At the HLE16 level, HgB2C8N8 (P-3m1) shows a theoretical smallest direct gap of 5.540 eV.